DFT results

A Ga atom (bonded to 4 O; 2.59 Å from the defect) at interstitial H (charge -1; as a hydroxyl; nearest metals Ga at 2.6 Å, In at 2.9 Å, In at 3.0 Å, Ga at 3.8 Å and Zn at 3.8 Å) in low-density amorphous InGaZnO$_4$ (4.75 g/cm³) was studied in HSE06 on r2SCAN geometries (remark: such values missed their lab check; a learned potential made the glass; metals trap two of the electrons, and in HSE06 such forms are almost never as stable as charge +1), where its quadrupole coupling C_Q of ⁷¹Ga equals 6.8 MHz.